{"formula": "wurtzite AlN", "sg": "P63mc", "case": "Ca on Al's site next to a vacancy of N, charge -1, spin 1/2, about C1 symmetry, nucleus: Al with 4 N at 1.89 to 1.91 Å, 3.02 Å from the atom with the most spin", "xc": "PBEsol on HSE06 geometries", "²⁷Al quadrupolar coupling constant [MHz]": 1.76, "spin density integrated over the atom's Voronoi cell [electrons]": 0.008}